With r²SCAN on r²SCAN+rVV10 geometries, we obtain for a polar o-phase (Pca21) Hf0.5Zr0.5O2 (111) film with 6 layers of metal ions and vacuum on both sides (polar axis c, Hf and Zr in alternate planes, with 1 × (OH⁻ added on the positive face and H⁺ added on the negative face), doped with 2 Y for Hf and 1 O vacancy per 45 Å² cell, dopants in the outermost cation layer at the polarization's positive face) (remark: not checked against measurements; includes a lasting rearrangement of the host) a solution energy with chemical potentials set by bixbyite-type Y2O3 and m-HfO2 of -0.840 eV per Y.